According to r²SCAN+U+rVV10, C14H18N2Ni2O14 (P-1) has a linear pressure coefficient of Eg of -14.8 meV/GPa, a computed volumetric deformation potential of the energy gap of 0.38 eV, a computed aV (lowest direct gap) of 0.38 eV, a d(log moment)/d(log volume) of -0.01 and an incompressibility K of 25.8 GPa.